Computed values

Ga₄In₂SeS₅ [Cm, #8]
functional: SevenNet-l3i5+D3(BJ) (machine-learned potential)
volume: 24 Å³ per atom

cadmium manganese sulfide (Cd₂MnS₃) [Imm2, #44]
functional: MACE-MPA-0 (machine-learned potential)
shear modulus (Hill average): 14.42 GPa
Young's modulus (Hill average): 39.57 GPa